compound & space group & theory & orbital-resolved DOS at E$_F$ for Fe 3d (eV⁻¹ per Fe atom) & orbital-resolved DOS at E$_F$ for Rh 4d (eV⁻¹ per Rh atom) & orbital-resolved DOS at E$_F$ for Pt 5d (eV⁻¹ per Pt atom) \\
\hline
FeRh$_2$Pt & Pmm2, no. 25 & r2SCAN & 0.79 & 1.45 & 0.58 \\